Calculated properties

According to ωB97M-V/SMD//B3LYP-D4 with no outer waters, the aqueous [CoF4]²⁻ ion (tetrahedral, quartet) has a Wiberg bond order from Co to F of 0.24.